[DFT-LDA] NaN3(11-20) (R-3m), 10.9 Å film: electron affinity χ = 1.7 eV
[vdW-DF-cx] CdCl2 (R-3m), atomically thin sheet, 1 layer: electron affinity χ = 4.1 eV